Compound; System; Method; Remark; Harmonic wave number of the lowest-energy mode in the band [cm-1]; Harmonic wavenumber of the highest mode in the band [cm-1]
α-cristobalite SiO2(101) with 4.9 single silanols per nm²; band of the symmetric C-H stretch of CH3 bonded to N (2 modes per cell) at the reacting site after the step O-SiMe3* + Sn(NMe2)4 → O-Sn(NMe2)3* + SiMe3(NMe2) (earlier: SiMe3(NMe2) binds at O-H and loses NMe2 as HNMe2), 1.6 nm² cell; r2SCAN+rVV10; "such values missed their lab check in r2SCAN+rVV10; the product may have lower forms"; 2963; 2973